Calculated properties

- BeBi3PS4 (P-43m, #215): DFT-PBE (remark: doubtful) orientationally averaged electronic relative permittivity ε_r,∞ 19.79
- CdHgMg2Se4 (Pmm2): DFT-PBE (remark: doubtful) orientationally averaged electronic relative permittivity ε_r,∞ 6.901